r2SCAN meta-GGA predicts that a Zn atom (bonded to 4 O; 2.87 Å from the defect) at interstitial H (charge -1; as H on metal; nearest metals Ga at 1.6 Å, Zn at 2.9 Å, Ga at 3.2 Å, In at 3.2 Å and Ga at 3.3 Å) in amorphous-phase InGaZnO4 (remark: not checked against measurements; a learned potential made the glass; usually not the lowest form at this charge; without the cell's charged background, about 0.2 eV higher per unit of positive charge; with the core hole its sign may differ) has an initial-state Zn 1s binding-energy shift (relative to its element's mean in the defect-free film) of -0.34 eV and an initial-state Zn 1s binding-energy shift (relative to the same atom without the defect) of 0.07 eV.